formula, symmetry, theory, result
Ba3Fe2O5Br2, I213, r2SCAN+U+rVV10, mean surface energy of the equilibrium morphology 0.77 J/m²; relative area of the most exposed facet family in the Wulff construction 58 %; equilibrium morphology flatness 1; elongation of the Wulff shape 1; equilibrium crystal shape (ECS) sphericity Ψ 0.95; energy of formation of a 5 nm nanocrystal -2.324 eV atom⁻¹
Sn3O4F4, P21/c, r2SCAN+rVV10, V/N 13.0 Å³ per atom